Task: estimate the r2SCAN meta-GGA result for the (101) surface of Rh5Zn4Si in P4/mmm (8.7 Å film).
Answer: E_vac − EF 4.1 eV

Q: What does DFT (PBEsol) give for a (110) slab of Sc2RuIr (about 9 Å thick, with Co for the outermost Ir)?
A: The average DOS within approximately ±0.2 eV of the Fermi level is 1.002 states/eV per atom, the degree of spin polarisation around EF is -20.51 % and the maximum local spin moment is 0.448 Bohr magnetons.

Task: estimate the PET-MAD-S 1.6 (machine-learned potential) result for a (001)-oriented surface of TiTa2Nb6 in No. 12 (20.1 Å film).
Answer: E_surf 2.7 J/m²

Q: What does DFT (PBEsol) give for Ta2MoCo5 in No. 47?
A: The average DOS within approximately ±0.4 eV of the Fermi level is 1.068 states/eV per atom.